Simulation summary

Within LAK on r2SCAN geometries, a Zn atom (bonded to 4 O; to 5 O without the defect; 2.94 Å from the defect) at an O vacancy (charge +2; the missing O was bonded to 2 In and 2 Zn; nearest metals In at 2.4 Å, Zn at 2.5 Å, Zn at 2.7 Å, In at 2.8 Å and Zn at 2.9 Å) in amorphous oxide of In and Zn in the atomic ratio 1:2 (remark: such values missed their lab check; a learned potential made the glass; includes a lasting rearrangement of the glass) is found to have a C_Q (e²qQ/h) of ⁶⁷Zn of 20.3 MHz. A Zn atom (bonded to 4 O at 1.93 to 2.04 Å) in amorphous In-Zn oxide (In:Zn = 2:1) (defect-free, quenched sample 8) was studied in r2SCAN (remark: such values missed their lab check; a learned potential made the glass), where its C_Q (e²qQ/h) of ⁶⁷Zn equals 32.7 MHz and its EFG tensor asymmetry equals 0.57. A Zn atom (bonded to 4 O at 1.94 to 2.02 Å) (the higher in coupling of 2 such) in amorphous oxide of Ga and Zn in the atomic ratio 1:1 (sample 5, generated by quenching, no defect introduced) was studied in r2SCAN (remark: such values missed their lab check; a learned potential made the glass), where its C_Q (e²qQ/h) of ⁶⁷Zn equals 23.9 MHz and its EFG tensor asymmetry equals 0.36. Within LAK on r2SCAN geometries, a Zn atom (bonded to 4 O; 3.75 Å from the defect) at an O vacancy with one H 2.7 Å away (charge -1; as H on metal; the missing O was bonded to 1 In, 1 Ga and 1 Zn; the metals nearest to the vacant site are Ga at 1.6 Å, Zn at 1.7 Å, In at 2.3 Å, Zn at 3.2 Å and Zn at 3.7 Å) in amorphous phase of In-Ga-Zn-O with 5:1:6 cation stoichiometry (remark: such values missed their lab check; a learned potential made the glass; it may ionize in a larger cell; metals trap two of the electrons, and in HSE06 such forms are almost never as stable as charge +1) is found to have a C_Q (e²qQ/h) of ⁶⁷Zn of 16.0 MHz. Within LAK on r2SCAN geometries, a Zn atom (bonded to 4 O; 3.89 Å from the defect) at interstitial H (charge -1; as H on metal; nearest metals Zn at 1.7 Å, Zn at 1.8 Å, Zn at 1.9 Å, Zn at 2.4 Å and Ga at 3.1 Å) in amorphous phase of In-Ga-Zn-O with 1:3:6 cation stoichiometry (remark: such values missed their lab check; a learned potential made the glass; usually not the lowest form at this charge; includes a lasting rearrangement of the glass) is found to have a C_Q (e²qQ/h) of ⁶⁷Zn of -16.2 MHz. Within HSE06 on r2SCAN geometries, a Zn atom (bonded to 4 O; to 5 O without the defect; 2.50 Å from the defect) at an O vacancy (charge 0; the missing O was bonded to 1 In, 1 Ga and 1 Zn; nearest metals Ga at 1.5 Å, In at 1.8 Å, Zn at 2.5 Å, Ga at 3.3 Å and Ga at 3.5 Å) in amorphous phase of In-Ga-Zn-O with 1:4:1 cation stoichiometry (remark: such values missed their lab check; a learned potential made the glass; the sign means little, as η is near 1) is found to have a C_Q (e²qQ/h) of ⁶⁷Zn of 28.3 MHz. Within LAK on r2SCAN geometries, a Zn atom (bonded to 3 O and 1 H; to 4 O without the defect; 1.76 Å from the defect) at an O vacancy holding two H (charge +2; as one H on metal and a hydroxyl; the missing O was bonded to 2 In and 2 Zn; nearest metals Zn at 1.9 Å, Zn at 1.9 Å, In at 2.6 Å, In at 2.9 Å and Zn at 3.3 Å) in amorphous In-Zn oxide (In:Zn = 1:5) (remark: such values missed their lab check; a learned potential made the glass) is found to have a C_Q (e²qQ/h) of ⁶⁷Zn of 22.5 MHz. A Zn atom (bonded to 4 O; 3.16 Å from the defect) at an O vacancy (charge 0; the missing O was bonded to 4 Zn; nearest metals Zn at 1.6 Å, Zn at 1.7 Å, Zn at 1.9 Å, Zn at 2.4 Å and Zn at 3.1 Å) in amorphous oxide of Ga and Zn in the atomic ratio 1:5 was studied in LAK on r2SCAN geometries (remark: such values missed their lab check; a learned potential made the glass; the sign means little, as η is near 1), where its C_Q (e²qQ/h) of ⁶⁷Zn equals -17.3 MHz.